| crystal | symmetry | theory | remark | mixing enthalpy with respect to I4/mcm SrTiO₃ and I4/mcm SrHfO₃ [meV atom⁻¹] |
|---|---|---|---|---|
| Sr₂HfTiO₆ | I4/m, #87 | PBEsol | doubtful: the cell and its end members may not have kept one structure | 8.778 |